DFT results

Q: What does r2SCAN+D3(BJ) give for zirconium disulphide (ZrS2) in #166 (+1% biaxial strain in the (0001) plane)?
A: The energy relative to the unstrained structure is 2.232 meV atom⁻¹ and the average of the two in-plane principal stresses (tension taken as positive) is 1.605 GPa.

Q: What does SevenNet-0 (machine-learned potential) give for Cd2Hg3ZnS6 in #8?
A: The shear modulus (VRH average) is 15.00 GPa, the Young's modulus (Voigt–Reuss–Hill average) is 41.02 GPa, the isotropic Poisson ratio (VRH) is 0.367, the polycrystalline longitudinal sound velocity is 3.498 km/s, the v_t (polycrystal) is 1.601 km/s and the θ_D from the mean sound velocity is 182.2 K.

Q: What does BLYP give for Na2Bi2O2SSe in #99 (-0.75% uniaxial strain along [001])?
A: The calculated VBM–CBM gap is 0.78 eV.

Task: estimate the DFT (PBEsol) result for MgLaAgP2 in #156.
Answer: calculated E_g (direct) 1.379 eV

Task: estimate the DFT (PBEsol) result for TiGaB in #187 (remark: without LO-TO splitting).
Answer: highest-frequency Γ mode without LO–TO splitting 642 1/cm

Q: What does r2SCAN meta-GGA give for KLuO2 in #194 (remark: without LO-TO splitting)?
A: The highest-frequency Γ mode without LO–TO splitting is 511 1/cm.

Q: What does HSE06 hybrid DFT give for HfZrGa in #194?
A: The lowest zone-center optical phonon frequency (negative if imaginary) is 79.34 1/cm.

Task: estimate the HSE06 hybrid DFT result for sinoite (disilicon dinitride oxide).
Answer: calculated VBM–CBM gap 6.57 eV

Q: What does r2SCAN+SOC give for LaY2Au2Zn in #107?
A: The D(E) averaged from about 0.4 eV below to about 0.4 eV above E_F is 0.681 states/eV per atom and the excess enthalpy over a mechanical mixture of P4/mmm Y3Au2Zn and P4/mmm La3Au2Zn is 19.74 meV atom⁻¹.

Task: estimate the DFT (PBEsol) result for CaPbF6 in R-3 (remark: doubtful: it relaxed to a cell whose proportions differ from the given one's by over 8%; without LO-TO splitting).
Answer: highest-frequency Γ mode without LO–TO splitting 546 1/cm

Task: estimate the HSE06 hybrid DFT result for ordered In0.5Ga1.5SSe2 in #1.
Answer: calculated VBM–CBM gap 2.20 eV

Q: What does DFT (PBEsol) give for MoVSi2 in #10 (remark: without LO-TO splitting)?
A: The highest-frequency Γ mode without LO–TO splitting is 419 1/cm.

Task: estimate the r2SCAN meta-GGA result for BaTa2As2O11 in #166 (-1.2% biaxial strain in the (11-20) plane) (remark: doubtful: two programs disagree under PBEsol).
Answer: minimum first-shell coordination distance d_min of O 1.650 Å

Task: estimate the DFT-LDA result for Cu2HgGeS2Te2 in #5 (-1% biaxial strain in the (010) plane).
Answer: energy relative to the unstrained structure 1.109 meV atom⁻¹ and average of the two in-plane principal stresses (tension taken as positive) -0.755 GPa

Task: estimate the PET-OMat-S (machine-learned potential) result for NbPt in #10.
Answer: shear modulus (VRH average) 105.0 GPa, Young's modulus (Voigt–Reuss–Hill average) 271.9 GPa, isotropic Poisson ratio (VRH) 0.295, polycrystalline longitudinal sound velocity 4.995 km/s, v_t (polycrystal) 2.695 km/s and θ_D from the mean sound velocity 351.5 K

Q: What does PET-MAD-S 1.6 (machine-learned potential) give for ScCuSi in #194 (+1.6% biaxial strain in the (0001) plane) (remark: without LO-TO splitting)?
A: The highest-frequency Γ mode without LO–TO splitting is 345 1/cm.